compound	case	method	remark	C_Q (e²qQ/h) of ¹¹⁵In [MHz]	quadrupolar asymmetry parameter ηQ
amorphous InGaZnO4 of low density (5.24 g/cm³)	In atom (bonded to 5 O; 2.65 Å from the defect) at interstitial H (charge -1; as a hydroxyl; nearest metals Zn at 2.5 Å, In at 2.7 Å, Zn at 2.7 Å, Ga at 3.0 Å and Zn at 3.2 Å)	r²SCAN	such values missed their lab check, which had only other elements; a learned potential made the glass; metals trap two of the electrons, and in HSE06 such forms are almost never as stable as charge +1; includes a lasting rearrangement of the glass; the sign means little, as η is near 1	134	0.98